DFT results

HgCN2 (mercuric cyanamide) (P2_1/c), (010) plane strained biaxially by +1.5% by rVV10 → E_strain 1.380 meV/atom, mean in-plane stress (negative in compression) 0.914 GPa
Sr2Ca4TeSe5 (C2), +3.38% shear strain between [100] and [010] by vdW-DF-C09 → E_strain 3.172 meV/atom, shear stress 1.075 GPa
Al2CO (P-4m2), -2% biaxial strain in the (001) plane by TM → E_strain 6.284 meV/atom, mean in-plane stress (negative in compression) -4.581 GPa
rock-salt baria, (110) plane strained biaxially by -0.5% by DFT-PBEsol → E_strain 0.494 meV/atom, mean in-plane stress (negative in compression) -0.703 GPa
zinc-blende gallium monoarsenide, ε_[001] = +3%, uniaxial by WC → E_strain 5.046 meV/atom, longitudinal stress in uniaxial tension (+) or compression (−) 2.408 GPa
BaSr5Si2O10 (Fmm2), -3.6% biaxial strain in the (001) plane, other dimensions held by DFT-PBEsol → E_strain 27.67 meV/atom, mean in-plane stress (negative in compression) -9.404 GPa
MgTi2O4 spinel (Fd-3m), (110) plane strained biaxially by +2% by PET-OMat-S (machine-learned potential) → E_strain 6.307 meV/atom, mean in-plane stress (negative in compression) 4.690 GPa
C54 titanium disilicide, (001) plane strained biaxially by -1.2% by MACE-MPA-0 (machine-learned potential) → E_strain 3.462 meV/atom, mean in-plane stress (negative in compression) -3.398 GPa